With r²SCAN, we obtain for YScGa (space group P-62m) a ΔE_f of -0.6 eV atom⁻¹.
Calculations on Mg2Au3Ga (space group P-3m1) with r²SCAN yield a ΔE_f of -0.4 eV atom⁻¹.